Computed values

With DFT-HSE06, we obtain for double perovskite TaAlSr₂O₆ a lattice constant c of 7.785 Å, a density of 6.746 g/cm³ and a mean distance to the nearest neighbour of 2.089 Å.
With DFT (LDA), we obtain for RbKCo₄Te₄ (rubidium potassium cobalt telluride) (C2/m) (spin-polarized, FM) a density of states within about 0.2 eV of the Fermi level of 0.933 states/eV per atom, a spin polarisation near the Fermi level of 19.25 % and a largest spin moment on one atom of 0.625 μB.
Calculations on Cu6Pb (R-3m) with HISS+SOC (remark: doubtful: it relaxed to a cell whose proportions differ from the given one's by over 8%) yield a volume of 13.9 Å³ per atom.
With DFT-PBEsol, we obtain for WPt₅ intermetallic (P4/mmm) an energy of formation of -0.15 eV per atom.